DFT results

PdPtGe2 (space group Pmn21) | LDA (VWN) (remark: doubtful: it includes the strain energy of another functional's geometry) | mixing energy relative to PtGe and PdGe in the Pnma structure -12.84 meV per atom